Simulation summary

Q: What does LDA give for the (110) facet of ZrCoNiSn in F-43m (6.6 Å film) (remark: doubtful: it includes the strain energy of another functional's geometry)?
A: The surface energy is 1.8 J/m2.